{"formula": "oxygen vacancy in amorphous indium–zinc oxide (In:Zn atomic ratio 1:1)", "xc": "HISS", "remark": "a learned potential made the glass; not checked against measurements; only 8 of 28 sites gave a value; in r2SCAN it would probably ionise first at most sites; a larger cell would probably lower r2SCAN's barrier at most sites", "SD over sites of the lowest one-hop vacancy diffusion barrier, charge state 0 [eV]": 0.38}